Simulation summary

r2SCAN meta-GGA predicts that Ca4Pd3 in C2/m has an average Bader volume of Ca of 17.1 Å3 and an average Bader volume of Pd of 38.1 Å3.

r2SCAN meta-GGA gives YMg2Rh in Cmcm an average Bader volume of Y of 18.8 Å3, an average Bader volume of Mg of 11.1 Å3 and an average Bader volume of Rh of 44.5 Å3.

r2SCAN meta-GGA gives Y4Ru3Ag in P4/mmm an average Bader volume of Y of 15.1 Å3, an average Bader volume of Ru of 25.7 Å3 and an average Bader volume of Ag of 27.7 Å3.

r2SCAN meta-GGA predicts that Sr2PtGa10 in I4/mmm has an average Bader volume of Sr of 19.1 Å3, an average Bader volume of Pt of 23.8 Å3 and an average Bader volume of Ga of 19.8 Å3.

r2SCAN meta-GGA gives Sc2MoGa5 in I4mm an average Bader volume of Sc of 11.2 Å3, an average Bader volume of Mo of 19.5 Å3 and an average Bader volume of Ga of 18.2 Å3.

r2SCAN+rVV10 gives Rb2GeTe2Se in C2/m an average Bader volume of Rb of 30.6 Å3, an average Bader volume of Ge of 18.6 Å3, an average Bader volume of Te of 55.5 Å3 and an average Bader volume of Se of 40.1 Å3.

r2SCAN meta-GGA predicts that RbKMg2H6 in P4/mmm has an average Bader volume of Rb of 23.5 Å3, an average Bader volume of K of 19.0 Å3, an average Bader volume of Mg of 6.2 Å3 and an average Bader volume of H of 12.9 Å3.

r2SCAN+rVV10 gives CaSb6S8I4 in P-1 an average Bader volume of Ca of 13.8 Å3, an average Bader volume of Sb of 22.8 Å3, an average Bader volume of S of 28.8 Å3 and an average Bader volume of I of 44.9 Å3.

r2SCAN meta-GGA predicts that Dy2Pt7In16 in Cmmm has an average Bader volume of Dy of 17.7 Å3, an average Bader volume of Pt of 25.1 Å3 and an average Bader volume of In of 20.7 Å3.

r2SCAN meta-GGA predicts that Ni3Cu in R-3m has an average Bader volume of Ni of 10.8 Å3 and an average Bader volume of Cu of 10.5 Å3.

r2SCAN meta-GGA gives LaIrIn3 in Pnma an average Bader volume of La of 24.7 Å3, an average Bader volume of Ir of 25.1 Å3 and an average Bader volume of In of 23.7 Å3.

r2SCAN+rVV10 predicts that RuSb2Te in Immm has an average Bader volume of Ru of 18.9 Å3, an average Bader volume of Sb of 26.5 Å3 and an average Bader volume of Te of 28.1 Å3.

r2SCAN+U predicts that InMo4O6 in P4/mbm has an average Bader volume of In of 21.5 Å3, an average Bader volume of Mo of 12.7 Å3 and an average Bader volume of O of 12.1 Å3.

r2SCAN+U gives Zn2Mn3O8 in P63mc an average Bader volume of Zn of 9.4 Å3, an average Bader volume of Mn of 6.8 Å3 and an average Bader volume of O of 11.7 Å3.

r2SCAN meta-GGA predicts that BaCu2Se2 in I4/mmm has an average Bader volume of Ba of 26.2 Å3, an average Bader volume of Cu of 13.8 Å3 and an average Bader volume of Se of 26.9 Å3.

r2SCAN+rVV10 predicts that Ra3ThSe7 in Imm2 has an average Bader volume of Ra of 31.4 Å3, an average Bader volume of Th of 21.4 Å3 and an average Bader volume of Se of 35.3 Å3.

r2SCAN+rVV10 predicts that C10H14N2NiO6 in P21 has an average Bader volume of N of 11.2 Å3, an average Bader volume of H of 4.8 Å3, an average Bader volume of Ni of 8.7 Å3, an average Bader volume of C of 8.6 Å3 and an average Bader volume of O of 16.3 Å3.

r2SCAN+rVV10 predicts that Cs3TiCl7 in P4/mbm has an average Bader volume of Cs of 38.2 Å3, an average Bader volume of Ti of 8.1 Å3 and an average Bader volume of Cl of 32.3 Å3.

r2SCAN meta-GGA gives V4Mn3Rh in P4/mmm an average Bader volume of V of 11.2 Å3, an average Bader volume of Mn of 14.6 Å3 and an average Bader volume of Rh of 19.8 Å3.

r2SCAN meta-GGA predicts that Sr6AlRu2O12 in C2/m has an average Bader volume of Sr of 16.2 Å3, an average Bader volume of Al of 3.2 Å3, an average Bader volume of Ru of 9.8 Å3 and an average Bader volume of O of 13.5 Å3.

r2SCAN meta-GGA gives Ca3PdPt8 in R3m an average Bader volume of Ca of 12.4 Å3, an average Bader volume of Pd of 18.9 Å3 and an average Bader volume of Pt of 20.1 Å3.

r2SCAN meta-GGA predicts that La4Ti3O12 in P-1 has an average Bader volume of La of 17.7 Å3, an average Bader volume of Ti of 6.8 Å3 and an average Bader volume of O of 13.0 Å3.

r2SCAN meta-GGA predicts that Y6Sc2Al in P42/mnm has an average Bader volume of Y of 25.4 Å3, an average Bader volume of Sc of 35.5 Å3 and an average Bader volume of Al of 42.1 Å3.

r2SCAN+rVV10 gives Y4GeSb2As in P2/m an average Bader volume of Y of 16.4 Å3, an average Bader volume of Ge of 35.4 Å3, an average Bader volume of Sb of 40.4 Å3 and an average Bader volume of As of 34.7 Å3.